First-principles data

* AgAuS (Cmcm): MS2 calculated smallest direct gap 0.496 eV
* CdZnW₂O₈ (P2), +1% uniaxial strain along [010]: HSE06@PBE calculated band gap 4.68 eV
* In₂Al₄N₅As (P3m1): optB88-vdW density of states within about 0.4 eV of the Fermi level 0.115 states/eV per atom
* CdI₂, 2D sheet: WC ionization potential 6.27 eV
* PbSiGe₂ (R3m), -2% biaxial strain in the (11-20) plane: PET-OMAD-S (machine-learned potential) volume 25.5 Å³ per atom
* GeHfO₃ (Amm2): DFT (PBE) calculated smallest direct gap 3.046 eV
* WTaS₃Se (P3m1): r2SCAN meta-GGA (remark: doubtful: it includes the strain energy of another functional's geometry) formation energy -0.95 eV per atom
* TiTaAl₆ (Cmmm), -1.5% biaxial strain in the (001) plane: DFT-LDA density of states within about 0.2 eV of the Fermi level 0.292 states/eV per atom, energy relative to the unstrained cell 7.892 meV/atom, mean in-plane stress, positive in tension -5.518 GPa
* Co₃Cu₂ (P3m1): DFT (PBE) lattice constant a 2.505 Å, lattice constant c 20.80 Å, density 8.929 g/cm³, mean distance to the nearest neighbour 2.471 Å, shortest distance from Cu to its first shell of neighbours 2.505 Å, longest distance from Cu to its first shell of neighbours 2.585 Å
* Mn4NiZn5 (Cmmm), +2% biaxial strain in the (001) plane: DFT (PBEsol) longest distance from Mn to its first shell of neighbours 3.103 Å, strain normal to the (001) plane -3.118 %
* B2 CoAl (Pm3̄m): DFT (PBE) (remark: without LO-TO splitting) highest zone-center phonon frequency 330 cm⁻¹
* Sn4SSeTe2 (C2/m): SevenNet-0 (machine-learned potential) shear modulus (Hill average) 19.28 GPa, Young's modulus (Hill average) 49.67 GPa
* ZrVSe4 (Pc), -2.4% biaxial strain in the (001) plane: HSE06 hybrid DFT net magnetic moment 0.17 μB per atom
* α-Si3N4 (P31c), -1.5% biaxial strain in the (0001) plane: DFT (PBEsol) mean electron effective mass 0.69 electron masses [experiment: Si3N4 (amorphous): electron mass = 0.5 m_e (film, approximate value)]
* defect chalcopyrite ZnGa2Se4 (I-4), -1% biaxial strain in the (001) plane: DFT (PBEsol) lowest optical phonon at the zone centre (negative if imaginary) 77.66 cm⁻¹, mean electronic relative permittivity 8.106, long-wavelength refractive index (mean over directions) 2.847
* MgPb₄Se₃Te₂ (Cm): SevenNet-l3i5 (machine-learned potential) (remark: without LO-TO splitting) highest zone-center phonon frequency 200 cm⁻¹